According to r²SCAN-L, tetragonal ordered Ba0.5Sr0.5Mo0.5W0.5O4 (I-4m2) has a mixing enthalpy with respect to I-4m2 BaSrMo2O8 and I-4m2 BaSrW2O8 of -1.087 meV atom⁻¹.